PbS3V (Cmc21, no. 36), ferromagnetic (100) sheets with alternating magnetization; r²SCAN; net spin moment: 0.00 μB/atom
C2MgNiO6 (R-3, no. 148); GGA-PBEsol; net spin moment: 0.20 μB/atom
CGd2N2O2 (P-3m1, no. 164); OFR2; net spin moment: 2.00 μB/atom
NpO5S, sheet, ε_biax = +3.6% in plane; r²SCAN; net spin moment: 0.14 μB/atom
AgF6Rh (R-3, no. 148); TM; net spin moment: 0.25 μB/atom
Co2Y3Zn (P4/mmm, no. 123); HSE; net spin moment: 0.22 μB/atom
γ-MnS (P63mc, no. 186), 6 GPa; WC (remark: not the ground state); net spin moment: 0.00 μB/atom
PuIr2Si2 (P4/nmm), +2.25% uniaxial strain along [110]; GGA-PBEsol (remark: not the ground state); net spin moment: 1.00 μB/atom